Computed values

low-cristobalite SiO2(101) with 4.9 single silanol groups per square nanometre, reaction O-V(NEtMe)3* → O-VH(NEtMe)2* + MeN=CHMe (β-hydride elimination; following O-H* + V(NEtMe)4 → O-V(NEtMe)3* + HNEtMe; the grafted V is bonded to one O of the surface), lateral cell area of 1.63 nm² by r²SCAN+rVV10 -> formed V-H bond length in the final state (FS) 1.69 Å